Simulation summary

DFT-r2SCAN run on Sc2NS in P6_3/mmc finished: electrical resistivity due to phonon scattering at room temperature in the direction of highest conductivity, calculated with r²SCAN = 19.27 μΩ·cm